Computed values

MgW₆O₁₂(11-20) surface (R-3)
functional: PET-MAD, on structures that it relaxed and DFT didn't
remark: on (11−20), next to O and W
activation energy for H₂* dissociation (ML potential energies and geometries): 0.20 eV
transition-state energy for H₂ dissociation (MLIP energies and geometries): -0.36 eV
H₂ dissociation final-state energy EFS (adjacent fragments, ML potential energies and geometries): -0.55 eV